Calculated properties

Zr2TiSiO8 (Cmm2), neutral Zr vacancy (site 2 of 2), 48-atom cell; r2SCAN+D3(BJ); net spin magnetic moment per cell: 4 μB; maximum local spin moment: 0.694 μB
In4P3As (Pm, No. 6), Fe_In center (site 1 of 8), sublattice concentration 1/16; MVS; net spin magnetic moment per cell: 5 μB; maximum local spin moment: 3.733 μB
FeGa3 (P42/mnm, No. 136), Mg_Ga center (3-fold site), sublattice concentration 1/24; BEEF-vdW; net spin magnetic moment per cell: 1 μB; maximum local spin moment: 0.580 μB
InGa3Al2As6 (P1), neutral As interstitial, 24-atom cell; DFT (PBEsol) (remark: doubtful); net spin magnetic moment per cell: 0.105 μB; maximum local spin moment: 0.021 μB
MgCr5S8 (I-4m2, No. 119), Va_Cr⁰ center (6-fold site), 28-atom supercell; HISS; net spin magnetic moment per cell: 26 μB; maximum local spin moment: 3.065 μB
Sr2SnO4 (P42/ncm, No. 138), As_Sn center, sublattice concentration 1/4; SCAN0 (remark: doubtful); net spin magnetic moment per cell: 0.500 μB; maximum local spin moment: 0.149 μB
Mo3VSeTe7 (P3m1, No. 156), Bi_Te center (site 6 of 7), sublattice concentration 1/21; DFT (r2SCAN); net spin magnetic moment per cell: 4 μB; maximum local spin moment: 1.531 μB
TiSn3S8 (P3m1, No. 156), Sb_S center (site 7 of 8), sublattice concentration 1/24; r2SCAN+D3(BJ) (remark: doubtful: the moment doesn't fit the electron count, so bands are partly filled on this k-mesh); net spin magnetic moment per cell: 0.750 μB; maximum local spin moment: 0.213 μB
Y3TaO7 (Cmcm), Hf substituting for Y (8-fold site), 1 in 12; DFT (r2SCAN); net spin magnetic moment per cell: 1 μB; maximum local spin moment: 0.364 μB
α-TeO2 (P41212), Ir substituting for Te, 6.25% Ir; DFT (PBEsol); net spin magnetic moment per cell: 1 μB; maximum local spin moment: 0.468 μB
4H-Ag, Fe_Ag center (site 1 of 2), sublattice concentration 1/36; DFT (r2SCAN) (remark: doubtful); net spin magnetic moment per cell: 2.737 μB
Co2FeSi (Fm-3m), Sb substituting for Co, 1 in 16; hybrid DFT (HSE06) (remark: doubtful); net spin magnetic moment per cell: 50 μB